Simulation summary

With PBEsol+D3(BJ), we obtain for Ag2Ca (P6/mmm) (remark: doubtful: it relaxed to a cell whose proportions differ from the given one's by over 8%) an average DOS within approximately ±0.2 eV of the Fermi level of 0.337 states/eV per atom, an avg. Fermi velocity v_F of 8.609 10⁵ m/s, an isotropic shear modulus μ (Hill approximation) of 25.49 GPa, a Hill Young's modulus E_H of 67.22 GPa, an elastic stiffness coefficient c11 of 131.8 GPa and an elastic stiffness coefficient c12 of 79.91 GPa.
Calculations on BiCs4O5P (Cm) with HSE06 yield a calculated band-gap energy of 2.7 eV.
With revTPSS, we obtain for ordered Cs2Cd0.5Zn0.5Pb (C2/m) (remark: doubtful: it includes the strain energy of another functional's geometry) a ΔH_f of -0.1 eV per atom.
Calculations on ordered CdGe0.5Si0.5As2 (I-42m) with PET-MAD-S 1.6 (machine-learned potential) yield a ΔH_f of -0.1 eV per atom.
Calculations on YSb2O4Cl (P4/mmm) with HSE06 yield a calculated minimum direct band gap of 2.366 eV.
Calculations on cubic potassium manganese chloride with HSE06 yield a calculated band-gap energy of 5.4 eV.
With r2SCAN+SOC, we obtain for B2N3Sc (P63/m) (at the lattice parameters of AlB2N3) a CBM effective mass of 0.73 m_0.
Calculations on MgRh4Al3 (I4/mmm) with PET-MAD-S 1.6 (machine-learned potential) yield a ΔH_f of -1.1 eV per atom.
With PBEsol, we obtain for Cd2MgNi2O5 (Cm) a ΔH_f of -1.1 eV per atom.
Calculations on C6FI2N3O6 (C2) (pressurized to 2 GPa) with rVV10 (remark: doubtful: two programs disagree under rVV10) yield a CBM effective mass of 3.97 m_0.
With r2SCAN+D3(BJ), we obtain for C18H10Cl2N2O4 (P21/c) a longest N bond length in the first coordination shell of 1.085 Å.
With r2SCAN+D3(BJ)-ATM, we obtain for Ga2In2NSb3 (R-3m) an atomic volume of 21 Å³/atom.
With PBEsol+DMFT, we obtain for P2Ti2W (P4/mbm) a largest paramagnetic-state d-shell local moment at long times of 0.111 μB, a largest instantaneous d-electron local moment of 1.610 μB and a m*/m_band of 1.090.
With r²SCAN, we obtain for MnRuGe (P63/mmc) (remark: doubtful; without LO-TO splitting) a top zone-centre optical mode of 285 1/cm.
With PBEsol, we obtain for ordered Ba0.5Ca0.5NbO3 (P4/mmm) an average DOS within approximately ±0.2 eV of the Fermi level of 0.247 states/eV per atom.
Calculations on Pt5Ag (Cmmm) with r²SCAN yield a ΔH_f of 0.0 eV per atom.
With r²SCAN, we obtain for InO9W3 (P6mm) a ΔH_f of -2.2 eV per atom.
Calculations on barium bismuthate (Pm-3m) (pressurized to 1.5 GPa) with HSE06 (remark: doubtful: the cells may differ in a second way, such as a distortion that only some of them made, so their differences needn't come from the stated change) yield an average DOS within approximately ±0.4 eV of the Fermi level of 0.111 states/eV per atom.
With SevenNet-l3i5 (machine-learned potential), we obtain for Ga4ScTa2 (I4/mmm) (-1.5% (001) biaxial strain) an atomic volume of 18 Å³/atom.
Calculations on Ag2AlSScTe3 (P1) with r²SCAN yield an orientationally averaged effective hole mass (harmonic average) of 0.719 m_0.
With PBEsol, we obtain for Ba4Fe (Pm-3m) a lowest q = 0 optical phonon frequency ν_opt (minus sign if imaginary) of 37.57 1/cm.
With PBEsol, we obtain for ordered Ba0.75Ca0.25O (Cmmm) a calculated minimum direct band gap of 1.687 eV.
Calculations on ordered In0.8Ga0.2P (I-4) with OFR2 (remark: doubtful: it includes the strain energy of another functional's geometry) yield a ΔH_f of -0.3 eV per atom.
Calculations on ordered ZnS0.5Se0.25Te0.25 (Pm) (-2.4% (001) biaxial strain) with GW (G0W0 from r2SCAN) yield a calculated band-gap energy of 1.8 eV.